DFT results

[VF4(OH)(H2O)]− in water, octahedral, doublet by ωB97M-V/SMD//B3LYP-D4 with no outer waters → min. V-F Wiberg bond order (WBO) 0.55, greatest Wiberg index W(V–F) 0.68, bond order between vanadium and coordinated OH⁻ from Wiberg analysis 0.93, V–O(water) Wiberg bond order 0.20